r2SCAN+rVV10 predicts that a wurtzite-phase Al₀.₇₅Y₀.₂₅N(0001) layer between two tungsten (110) contacts held at the same potential (8 cation planes thick, ordered alloy with zigzag chains of the rarer cation, bcc W strained to fit the film, single domain, at the interface that the polarization points away from) (remark: not checked against measurements; the electrode is strained by up to 5.4%; an interface reacted) has an areal density of contacts from the film's N to the electrode's W of 20.1 per nm², a shortest length of contacts from the film's N to the electrode's W of 2.04 Å, a mean length of contacts from the film's N to the electrode's W of 2.33 Å, an areal density of contacts from the film's Al to the electrode's W of 20.1 per nm², a shortest length of contacts from the film's Al to the electrode's W of 2.67 Å and a mean length of contacts from the film's Al to the electrode's W of 3.01 Å.